Computed values

Calculations on HfSiC2 in No. 115 with DFT-LDA yield a computed band gap Eg of 0.00 eV.